DFT results

Formula; Space group; System; Theory; Remark; Result
polar o-HfO2 with 6.25% of the cations replaced by Mg and 3.12% of the O sites left vacant as compensation; -; Hf30Mg2O62 SQS supercell, one configuration, matched to the polar phase's (111) plane at -2% biaxial strain, own lowest-energy orientation; DFT-PBEsol; not checked against measurements; energy relative to the polar orthorhombic Pca2_1 film 0.0 meV per formula unit
SiH(CH2)(CH3)2 + NH3 abstraction channel of the gas-phase SiH(CH3)3 + NH2 reaction; -; -; transition-state theory with Eckart tunneling on ωB97M-V//ωB97X-D3(BJ); -; "log10 k at 100 °C (high-pressure limit, k in cm³ molecule⁻¹ s⁻¹) -16.9; log10 k at 200 °C (high-pressure limit, k in cm³ molecule⁻¹ s⁻¹) -16.2; log10 k at 300 °C (high-pressure limit, k in cm³ molecule⁻¹ s⁻¹) -15.7; log10 k at 400 °C (high-pressure limit, k in cm³ molecule⁻¹ s⁻¹) -15.2"
a-InGaO (In:Ga = 1:5); -; "O atom (bonded to 3 Ga; 3.07 Å from the defect) at interstitial H (charge -1; as a hydroxyl; nearest metals Ga at 2.4 Å, Ga at 2.6 Å, Ga at 2.7 Å, Ga at 2.7 Å and Ga at 2.8 Å)"; HSE06 on r2SCAN geometries; "such values missed their lab check; a learned potential made the glass; metals trap two of the electrons, and in HSE06 such forms are almost never as stable as charge +1"; oxygen-17 quadrupolar coupling C_Q 5.17 MHz
trimolybdenum silicide; No. 223; chromium diffusing by the vacancy mechanism, replacing molybdenum, with a molybdenum-site vacancy as its partner; RPBE on r2SCAN geometries; the same calculation in r2SCAN missed its lab check; activation energy of diffusion at a fixed vacancy concentration 2.42 eV
fluorinated rutile TiO2(110) surface (5.2 terminal F/nm², 5.2 bridging F/nm²); -; "surface Ti atom (bonded to 4 O and 2 F, and to O of the adsorbate; 1.5 Å below the adsorbate-free surface's top heavy atom) beside intact adsorbed MeOH, adsorption density 0.87 nm⁻²"; PBEsol ΔSCF on r2SCAN+rVV10 geometries; "its lab check passed, but had no case like this; one of several forms of this termination; the surface is metastable, as it has a lower form; less sure, as electrons probably drifted into a level that the hole pulls down; less sure for a transition metal in a compound"; Ti 2p3/2 binding energy shift relative to the substrate peak 0.72 eV
reaction Rh(acac)(cod)* → Rh(cyclo[CH2CH2CHCHCH2CHCHCH])(acac)* + H* on Rh(111) precovered with 5.7 CO per nm²; -; 1.57 nm² cell, acac: acetylacetonate, cod: 1,5-cyclooctadiene; harmonic transition-state theory on r2SCAN+rVV10//rev-vdW-DF2; "the same calculation in rev-vdW-DF2 missed its lab check on clean surfaces' barriers; the slab's lower magnetic state isn't used; may be too fast, as any rise to the separated fragments isn't counted"; "log10 of the forward rate constant in s⁻¹ at 200 °C 6.8; log10 of the forward rate constant in s⁻¹ at 300 °C 7.8; log10 of the forward rate constant in s⁻¹ at 400 °C 8.6"
unsupported 8-cation-layer (011) slab cleaved from ferroelectric o-Hf0.5Zr0.5O2 (Pca21); -; bare slab strained biaxially to +1.5%, with c as the polar axis and Hf planes alternating with Zr planes; r2SCAN+rVV10; "not checked against measurements; it may have no barrier to the lower form; only metastable"; "mean d(M–O_2c) at the P⁻ surface 2.01 Å; avg. O Bader charge (bound to 2 cations, negative polar face) -1.25 e; mean d(M–O_3c) at the P⁻ surface 2.13 Å; avg. O Bader charge (bound to 3 cations, negative polar face) -1.32 e"
diamond cubic Si; Fd-3m; B on Si's site next to Pt on Si's site, net spin 1 μB at charge 0 and 0 μB at charge -1; HISS; such values missed their lab check; "vertical optical emission energy, conduction band to defect, charge 0 before capture 0.41 eV; vertical photoionization energy for electron emission from charge state -1 0.63 eV; E_em for hole capture at q = -1 (vertical, if radiative) 0.79 eV; vertical optical transition energy for hole ionization at q = 0 1.01 eV"
cubic yttrium(III) oxide; No. 206; substitutional aluminum impurity at the yttrium site adjacent to a substitutional germanium impurity at the yttrium site, charge 0, spin 1/2, on the Y site with 6 O at a mean 2.28 Å and the Y site with 6 O at a mean 2.28 Å, about C1 symmetry, nucleus: Ge with 3 O at 1.82 to 1.89 Å, part of the defect and with the most spin; PBEsol on HSE06 geometries; "this charge is never the stable one; the isotropic part lacks core polarization"; "isotropic hyperfine coupling A_iso of the ⁷³Ge nucleus -742 MHz; b(⁷³Ge) (hyperfine tensor with A∥ = a + 2b) -13.6 MHz"
bare InP(110); -; etch step CHF3(g) → CHF2 (on 1 P) + F (on 1 In) (CHF3 breaking its C-F bond), 1.47 nm² cell; r2SCAN+rVV10; -; "atomic charge of the reacting In atom at the transition state from Bader analysis 1.11 e; atomic charge of the reacting P atom at the transition state from Bader analysis -0.85 e; atomic charge of the reacting C atom at the transition state from Bader analysis 1.61 e; atomic charge of the reacting F atom at the transition state from Bader analysis -0.69 e"
WSi2; I4/mmm; V migration by the vacancy mechanism, on W's site, paired with a vacancy of W; DFT-r2SCAN; -; "Bader charge on V in the most stable configuration 0.85 e; magnetic moment of the vanadium atom in the minimum-energy configuration 0 Bohr magnetons; defect relaxation volume in the ground state -5.2 Å^3; shortest V–Si interatomic distance in the most stable configuration 2.55 Å; shortest V–W interatomic distance in the most stable configuration 3.21 Å"
bilayer of a-HfO2 on top of a-Al2O3; -; "O atom (bonded to 1 H at 1.01 Å, 1 Al at 1.84 Å and 1 Hf at 2.09 Å; bonded to the added H; 0.4 Å into the amorphous HfO2 from the interface) at interstitial H (charge +1; 0.6 Å into the amorphous HfO2 from the interface) in a stack"; HSE06 ΔSCF; "atoms' shifts narrowly missed their lab check; one small model of the interface; includes a wider rearrangement of the stack"; change in the same atom's O 1s binding energy on introducing the defect 1.96 eV
4H-carborundum; No. 186; substitutional fluorine impurity at the carbon site adjacent to a substitutional gallium impurity at the silicon site, 4H polytype, charge +1, spin 1/2, on the hexagonal site of Si and the quasi-cubic site of C, about C1 symmetry, nucleus: Si with 4 C at 1.87 to 1.90 Å, 2.92 Å from the atom with the most spin; DFT-HSE06; "this charge is never the stable one; rough, as it's sensitive to the k-mesh; the isotropic part lacks core polarization"; "Si-29 contact hyperfine constant -38.9 MHz; anisotropic HF interaction constant b for ²⁹Si (defined by A∥ = a + 2b) -1.77 MHz"
non-crystalline Ga2O3; -; "O atom (bonded to 3 Ga; 2.81 Å from the defect) at interstitial H (charge -1; as H on metal; nearest metals Ga at 1.6 Å, Ga at 2.0 Å, Ga at 2.7 Å, Ga at 2.9 Å and Ga at 2.9 Å)"; DFT-r2SCAN; "not checked against measurements; a learned potential made the glass; usually not the lowest form at this charge; without the cell's charged background, about 0.2 eV higher per unit of positive charge; with the core hole its sign may differ"; "O 1s binding energy shift in the initial-state approximation, relative to the O mean in the pristine film -0.12 eV; initial-state ΔBE(O 1s) vs. the same atom without the defect -0.19 eV"
bare GaN(10-10) surface; -; reaction MoO2Cl2 → MoO2Cl* + Cl* (dissociative adsorption), 0.99 nm² supercell; RPBE//r2SCAN+rVV10; "r2SCAN+rVV10 missed its lab check on barriers; a higher saddle may lie on the way; the saddle covers only a later part of the step; the saddle covers only part of the step; the saddle may be that of another motion"; ΔE‡_rev 0.32 eV
oxygen vacancy near the Si4O5N2/Si(001) interface; -; distance to interface 1 = 4.7 Å, in a-Si4O5N2, Si coordination number 2; DFT-r2SCAN; "one site in one model; shallow levels aren't counted; the defect moves or rebonds away from this site; its rebonding leaves an atom further out short of a bond"; "stable defect charge at E_F − E_V = 0, with E_V that of Si 1 e; equilibrium defect charge for the Fermi level at E_C of Si 0.00 e"
reaction HF* → F* + H* on Si-terminated MnP-type RhSi(011) (axes b < a < c) precovered with 10.1 F per nm²; -; supercell area of 1.58 nm²; harmonic transition-state theory on RPBE//rev-vdW-DF2; "the surface itself rearranges; the layer rearranges into a lower form than its reference; the layer has a lower arrangement that the search missed; counts from the reactant's rearranged layer; the top may be too high, as its layer is in a higher form than the reactant's; may include a further rebuilding of the surface"; "log10 of the forward rate constant in s⁻¹ at 200 °C 8.6; log10 of the forward rate constant in s⁻¹ at 300 °C 9.3; log10 of the forward rate constant in s⁻¹ at 400 °C 9.8"
clean Cu(100) surface; -; "Cl atom (bonded to Hf, and to Cu of the surface; one of 4 alike) of intact adsorbed HfCl4, adsorption density 0.99 nm⁻²"; PBEsol ΔSCF on r2SCAN+rVV10 geometries; not checked against measurements; Cl 2p3/2 BE shift (after adding the work function of the surface without adsorbates, reference: Cl attached to Hf in HfCl4 vapor) -2.72 eV
Ti(CH2)Cl3 + CH4 abstraction channel of the gas-phase Ti(CH3)Cl3 + CH3 reaction; -; -; PW6B95-D3(BJ)//ωB97X-D3(BJ); the same calculation in ωB97M-V missed its lab check on activation energies; activation enthalpy at 298 K relative to the separated reactants on the doublet surface 22.7 kJ mol⁻¹
bare NiAl(110) surface; -; "surface Al atom (bonded to 6 Ni and 3 Al, and to Cl and W of the adsorbate; 0.1 Å above the adsorbate-free surface's top heavy atom) beside intact adsorbed WCl6, adsorption density 1.08 nm⁻²"; PBEsol ΔSCF on r2SCAN+rVV10 geometries; "its lab check passed, but had no case like this; partly dissociated, with a bond stretched by over 18%; may be in another magnetic state; its calibration, in a metal, may not carry over; at best metastable, as a reacted form is lower"; Al 2p3/2 BE (vs. E_F, one-point calibration to experiment) 72.83 eV
fcc Ir Σ27 (1 -4 1)/(-11 -4 5) asymmetric grain boundary (θ = 35.4°) with interstitial O; -; MLIP stability rank 88/123 (rank 1 most stable), solute coverage 1.06 atoms/nm²; r2SCAN + Landauer transport; this method missed its lab check on pure metals' clean boundaries; "ΔRA relative to the clean boundary 0.042 fΩ m²; RA product 0.664 fΩ m²; mean electron reflection probability for incidence from the (1 -4 1) grain 57.9 %; mean electron reflection probability for incidence from the (-11 -4 5) grain 57.0 %; areal Landauer conductance 0.8658 ×10¹⁵ S/m²"
sphalerite zinc telluride; -; substitutional bismuth impurity at the zinc site, lowest-energy structure taken separately for each charge; DD-r2SCAN; not checked against measurements; elastic dipole P at charge +1, Fermi level at the valence band maximum, with P_ij = P δ_ij (positive for expansion of the host) 10.2 eV
a-InZnO (In:Zn = 1:2); -; "O atom (bonded to 3 In and 1 Zn; 3.19 Å from the defect) at an O vacancy (charge 0; the missing O was bonded to 1 In and 3 Zn; nearest metals Zn at 1.6 Å, In at 1.6 Å, Zn at 2.2 Å, Zn at 2.8 Å and In at 3.3 Å)"; DFT-r2SCAN; "not checked against measurements; a learned potential made the glass; it may ionize in a larger cell; with the core hole its sign may differ"; "O 1s binding energy shift in the initial-state approximation, relative to the O mean in the pristine film -0.03 eV; initial-state ΔBE(O 1s) vs. the same atom without the defect -0.26 eV"
reaction AlI2* + CuI* → AlI3* + Cu* on Al/Cu-terminated η2-CuAl(001) (axes b < c < a); -; -; RPBE//rev-vdW-DF2; a lower path, on which other bonds change too, may exist; activation energy relative to the separately adsorbed reactants 0.87 eV